DFT results

Q: What does r2SCAN meta-GGA give for Ba2Cu2O3S in Fmmm, No. 69 (remark: doubtful: the cell and its end members may not have kept one structure)?
A: The energy of mixing from BaCuO2 and BaCuS2 in the P4/mmm structure is 152.3 meV/atom.